DFT results

With B3LYP-D4/C-PCM, we obtain for the first intermediate in the aqueous oxidation of the Si-Si bond of Si(OH)3-SiH2BH3⁻ (a cluster model of boron-doped silicon) by peracetic acid (3 further explicit waters, etchant at 1 mol/L, multistep oxidation; at this point: adduct) a d(Si–Si) for the bond to the leaving group of 2.379 Å.
Calculations on the first intermediate in the aqueous cleavage of the Si-Si bond of SiH-Si at a corner of a ten-atom cage cut from silicon and capped with H, as on a (111) face (a cluster model of silicon) by NH2O⁻ (3 further explicit waters, etchant at 1 mol/L, associative path; at this point: adduct) with B3LYP-D4/C-PCM yield a d(Si–Si) for the bond to the leaving group of 2.357 Å, a silicon–oxygen distance in the new bond of 1.877 Å and an angle between the newly formed bond and the leaving-group bond of 89 °.
With B3LYP-D4/C-PCM, we obtain for the third transition state in the aqueous cleavage of the Si-Si bond of Si(NH2)3-SiH3 (a cluster model of silicon-rich nitride) by F⁻ (3 further explicit waters, etchant at 1 mol/L, associative path; at this point: H transfer) a d(Si–Si) for the bond to the leaving group of 4.729 Å and an imag. freq. (abs. value) of 1405 1/cm.
With B3LYP-D4/C-PCM, we obtain for the second transition state in the aqueous cleavage of the Si-Si bond of Si(OH)3-Si(SiH3)3 (a cluster model of silicon) by water (3 further explicit waters, in pure water, associative path; at this point: Si-Si breaks and H transfer) a d(Si–Si) for the bond to the leaving group of 3.199 Å and an imag. freq. (abs. value) of 72 1/cm.
Calculations on the intermediate in the aqueous oxidation of the Si-Si bond of SiF3-Si(SiH3)(GeH3)2 (a cluster model of SiGe) by HO2⁻ (3 further explicit waters, etchant at 1 mol/L, multistep oxidation; at this point: adduct) with B3LYP-D4/C-PCM yield a d(Si–Si) for the bond to the leaving group of 2.365 Å, a silicon–oxygen distance in the new bond of 1.766 Å and an angle between the newly formed bond and the leaving-group bond of 85 °.
Calculations on the second transition state in the aqueous oxidation of the Si-Si bond of Si(SiH3)3-SiH3 (a cluster model of silicon) by H2O2 with NH3 (3 further explicit waters, etchant at 1 mol/L, its parts already together, multistep oxidation; at this point: Si-O forms, Si-Si breaks and O-O breaks) with B3LYP-D4/C-PCM yield a d(Si–Si) for the bond to the leaving group of 2.470 Å, an imag. freq. (abs. value) of 480 1/cm, a Si···O distance for the bond being formed of 2.539 Å and a ∠(forming bond, bond to LG) of 42 °.
Calculations on the intermediate in the aqueous cleavage of the Si-Si bond of SiF3-SiH2BH3⁻ (a cluster model of boron-doped silicon) by water (3 further explicit waters, in pure water, associative path; at this point: adduct) with B3LYP-D4/C-PCM yield a d(Si–Si) for the bond to the leaving group of 2.347 Å, a silicon–oxygen distance in the new bond of 1.712 Å and an angle between the newly formed bond and the leaving-group bond of 124 °.
Calculations on the transition state in the aqueous oxidation of the Si-Si bond of SiH(OSiH3)(SiH3)-SiH3 (a cluster model of silicon's native oxide) by ClO⁻ (3 further explicit waters, etchant at 1 mol/L, one-step oxidation; at this point: 2 Si-O bonds form, Si-Si breaks and O-Cl breaks) with B3LYP-D4/C-PCM yield a d(Si–Si) for the bond to the leaving group of 2.358 Å, an imag. freq. (abs. value) of 102 1/cm, a Si···O distance for the bond being formed of 2.322 Å and a ∠(forming bond, bond to LG) of 77 °.